Simulation summary

Task: estimate the HSE06-D3(BJ)//r2SCAN+rVV10 result for the reaction Si-O-H* + LaCp3 → Si-O-La(C5H5)2* + CpH (next cycle's ligand exchange; following O-H* + SiCl4 → O-SiCl3* + HCl and then O-SiCl3* + H2O → O-SiCl2(OH)* + HCl and then O-SiCl2(OH)* + H2O → O-SiCl(OH)2* + HCl and then O-SiCl(OH)2* + H2O → O-Si(OH)3* + HCl; the grafted Si is bonded to one O of the surface) on (101)-oriented alpha-cristobalite SiO2 with a silanol number of 4.9 OH/nm2 (all single silanols) (1.63 nm² cell) (remark: r2SCAN+rVV10 missed its lab check on barriers).
Answer: intrinsic activation energy (adsorbed state to transition state) 0.72 eV, transition-state energy relative to the separated reactants -0.76 eV and ΔE‡_rev (adsorbed products → TS) 0.43 eV